{"formula": "Hg3Cl2", "sg": "Pa-3", "xc": "r2SCAN+rVV10", "E_f [eV atom⁻¹]": -0.44}
{"formula": "LiNdS2", "sg": "P4/nmm", "xc": "r2SCAN", "remark": "4f moments left out", "net magnetization [μB per atom]": 0.00}